First-principles data

## CH3CH2CH2CH3 adsorbed on Pt(111)
optB88-vdW//rev-vdW-DF2 results
remark: the same calculation in rev-vdW-DF2 missed its lab check
adsorption energy, with more negative values meaning stronger binding: -0.66 eV
formation energy with CH₄(g) and H₂(g) as reference states: 1.30 eV

## antipolar orthorhombic (Pbca) HfO₂ where Sn occupies 3.12% of the cation sites and uncompensated vacancies occupy 3.12% of the O sites, no applied stress, one SQS realization with cell contents Hf₃₁SnO₆₂
LDA results
remark: not checked against measurements
short lattice constant of the pseudocubic cell: 4.942 Å
bpc (apc ≤ bpc ≤ cpc): 5.009 Å
longest edge of the pseudocubic cell: 5.178 Å

## regular Al-Sn bond near the interface of amorphous Al2O3 on SnO(001), 0.7 Å into the SnO from interface 1, total charge 0, reaction: Al-Sn + H2O → Al-OH + H-Sn
r²SCAN+rVV10 results
remark: one path at one site in one model; an end point may not be fully relaxed; not checked against measurements
reverse energy barrier: 1.51 eV

## Cl_Sc substitution at the CSL Σ3 (112)[11̄0] symmetric tilt boundary in Al₃Sc with the L1_2 structure, solute replacing Sc at 0.3 Å from the GB plane, coverage of 1 atom per 1.64 nm²
r²SCAN results
remark: not checked against measurements; the solute relaxes over 1 Å off that site
segregation energy E_seg (zero: solute substituting in bulk Al₃Sc, negative: bound): -1.72 eV

## alpha-Ga2O3 in R-3c, Fe on Ga's site, neutral, 5 unpaired electrons, 1e20 defects/cm³
r²SCAN + T-matrix and Boltzmann transport results
remark: this method missed its lab check; leaves out scattering by the defect's spin or reorientation
avg. phonon-defect scattering rate (ΔIFC only, f = 1.5 THz): 0.028 ns⁻¹
avg. phonon-defect scattering rate (ΔIFC only, f = 2 THz): 0.10 ns⁻¹
avg. phonon-defect scattering rate (ΔIFC only, f = 3 THz): 0.72 ns⁻¹
avg. phonon-defect scattering rate (ΔIFC only, f = 4 THz): 4.0 ns⁻¹
avg. phonon-defect scattering rate (ΔIFC only, f = 6 THz): 3.8 ns⁻¹
avg. phonon-defect scattering rate (ΔIFC only, f = 8 THz): 4.7 ns⁻¹

## hydrogenated a-SiC containing 42 atom % H (Si₄₀C₄₄H₆₀ supercell), one Ne atom, site of lowest insertion energy in one supercell, nearest atom of the unperturbed glass 2.93 Å from its center, tightest contact Ne–H 2.93 Å
PBE0-D3(BJ) on r²SCAN+rVV10 geometries results
remark: not checked against measurements; the glass is a bond-switching model
binding energy of the dissolved species in the host (free gas as zero, negative if bound): -0.10 eV

## gaseous MoCl(CO)2⁺, triplet, cation of: dicarbonylchloromolybdenum
ωB97X-D3(BJ) results
remark: a ground state's spin is unsure
zero-point energy EZP: 0.477 eV
ω_min (harmonic): 86 cm^-1
highest harmonic frequency ω_max: 2244 cm^-1

## nickel monoaluminide (NiAl) in #221, Ta-for-Ni substitution
r²SCAN results
remark: not checked against measurements
defect formation energy of dissolved Ta, chemical potentials fixed by bulk Ta and bulk Ni: 3.02 eV

## breakdown of CCHCH₂CCCHCHC already adsorbed on ruthenium (0001) into CCHCH₂CC* and CHCHC*
rev-vdW-DF2 results
r‡(C–C), breaking bond: 1.94 Å
ν_imag of the transition state (magnitude, slab frozen): 437 cm^-1
net Bader charge on the adsorbate in the activated complex: -1.64 e
ZPE correction to the forward barrier: -0.09 eV

## rutile-phase TiO₂ containing 1 Mg in place of Ti and 1 vacant O site per 8 formula units, most stable candidate in the search, (101) layer of P1 symmetry locked in plane to the MoO₂ lattice, rutile prototype axes
PBEsol results
remark: not checked against measurements; for one orientation of the dopants; undoped rutile TiO2 comes out much too soft; includes local shifts around the defects
average a-axis polar displacement of titanium atoms: 0.012 Å
b component of the average Ti polar displacement: 0.019 Å
average c-axis polar displacement of titanium atoms: 0.084 Å

## Kr + Au system (two neutral atoms in free space), most stable electronic state found, E = 0 for the dissociated atoms
scalar-relativistic MP2 results
remark: not checked against measurements
interatomic potential at 1.1 Å: 151.6 eV
interatomic potential at 1.2 Å: 97.22 eV
interatomic potential at 1.3 Å: 63.05 eV
interatomic potential at 1.4 Å: 41.13 eV
interatomic potential at 1.5 Å: 26.85 eV
interatomic potential at 1.6 Å: 17.48 eV

## gas-phase DEA reaction MoH₂F₃ + e⁻ → MoH₂F₂ + F⁻
r²SCAN-D4//ωB97X-D3(BJ) results
remark: not checked against measurements; a ground state's spin is unsure
thermochemical reaction threshold ΔE(0 K): 1.21 eV

## surface reaction Ru(CO)₄_ads → Ru(CO)₃_ads + CO_ads on RuAl(100), Al termination
rev-vdW-DF2 results
remark: this method missed its lab check; it probably has a faster way to split
activation energy (Ea) relative to the adsorbed reactant state: 0.03 eV
energy of the activated complex relative to the reactant in the gas phase: -3.05 eV

## C at the Σ9 (221)[1-10] symmetric tilt grain boundary in fcc Cu, one solute atom per 0.77 nm²
PBEsol results
remark: only its sign in r2SCAN was checked against measurements
Δ(2γ_int) per solute atom in the Rice-Wang model, solute at its most stable site on either fracture surface (negative = embrittling): 0.29 eV

## CH₃CCH(ads) → CH₃C(ads) + CH(ads) on mixed-terminated (Al/Rh) RhAl(110)
rev-vdW-DF2 results
remark: not checked against measurements
ΔE_rxn (species adsorbed separately): 1.42 eV

## an interstitial H2 molecule in amorphous Ga-Zn oxide (Ga:Zn = 5:1), mean over sites beside voids
HSE06 results
remark: a learned potential made the glass; not checked against measurements
barrier height of the easiest single hop taking H₂ to one H on metal and an OH group, charge state 0: 0.87 eV
E_mig of the lowest-barrier single jump of H₂ at q = 0: 0.89 eV